DFT results

Compound  Method  lg(k$_{fwd}$/s⁻¹) at 200 °C  lg(k$_{fwd}$/s⁻¹) at 300 °C  lg(k$_{fwd}$/s⁻¹) at 400 °C  log₁₀(k_−1/s⁻¹), reverse step, per site with θ = 1 for each reacting adsorbate, T = 300 °C
bond scission in CH$_{2}$* yielding CH* + H* on hexagonal MoSi$_{2}$(10$\bar{1}$1) terminated by Si atoms  harmonic transition-state theory on RPBE//rev-vdW-DF2  4.1  5.7  6.8  7.9